When a (001) film of AgCuSn (about 13 Å thick) is calculated with PBEsol, the density of electronic states g(E) within roughly 0.2 eV on either side of the Fermi level is 0.454 states/eV per atom. When the (0001) surface plane of C40 VSi2 in P6222 (6.3 Å film) is calculated with LDA, the density of electronic states g(E) within roughly 0.2 eV on either side of the Fermi level is 0.938 states/eV per atom, the spin polarisation of the electronic states near the Fermi level is -7.14 % and the maximum local spin moment is 0.762 Bohr magnetons.